compound & theory & remark & E$_c$ − E$_F$ at the interface [eV] & E$_F$ − E$_v$ at the interface [eV] \\
\hline
I-42m V3S(110) on I-42d AgInTe2(001) & r2SCAN+rVV10 with HSE06 band edges & this method failed a lab check: a barrier's change between two metals on one substrate & 0.26 & 0.54 \\
Pt$_7$Cu on a c-BN (001) substrate & r2SCAN with HSE06 band edges & this method failed its lab check & 3.10 & 2.68 \\